DFT results

Formula  Space group  System  Method  Remark  Result
O4 Ti1 Zr1  Pmc2$_{1}$, orthorhombic  -  DFT (PBE)  -  atomic volume 19.0 Å^3/atom
Cl2 Ga1 Ni1 S2  -  freestanding sheet  DFT (PBEsol)  doubtful  workfunction 5.63 eV
WNbSe3Te  P3m1  neutral W vacancy, 24-atom cell  rSCAN  -  density of electronic states g(E) within roughly 0.4 eV on either side of the Fermi level 0.586 states/eV per atom
Pt  -  -  RPBE+SOC  -  density of electronic states g(E) within roughly 0.2 eV on either side of the Fermi level 1.588 states/eV per atom; mean carrier speed at the Fermi energy 4.041 10⁵ m/s
Au1 Ge2 Sb1 Te5 (11$\bar{2}$0)  P3m1, trigonal  4.2 Å thick layer  DFT (LDA)  -  electron affinity (EA) 4.17 eV
3R-MoSe$_{2}$  -  freestanding sheet, thickness of 4 layers  LDA+SOC  doubtful  ionization potential (IP) 5.01 eV
Hf2 S6 Zr1  C2/m, monoclinic  -  DFT (LDA)  -  calculated lowest direct bandgap 0.795 eV
Cl1 I3 Li4  Pm$\bar{3}$m, cubic  -  DFT (PBEsol)  -  effective mass of electrons 0.37 mₑ
Mo2SiGe  P21  -  DFT (PBE)  -  density of electronic states g(E) within roughly 0.2 eV on either side of the Fermi level 0.700 states/eV per atom
antifluorite Rb$_{2}$Se (110)  -  17.2 Å thick layer  PBE+D3  doubtful: it includes the strain energy of another functional's geometry  surface energy 0.31 J/m2
zinc-blende SiGe  F-43m  neutral Si vacancy, 54-atom cell  DFT (PBEsol)  -  average displacement of first-nearest-neighbor atoms away from the defect site -0.215 angstrom; maximum host-atom displacement 0.215 angstrom
Ir1 Ni1 Si2 (010)  Pmc2$_{1}$, orthorhombic  6.0 Å thick layer  DFT (r2SCAN)  -  density of electronic states g(E) within roughly 0.2 eV on either side of the Fermi level 0.590 states/eV per atom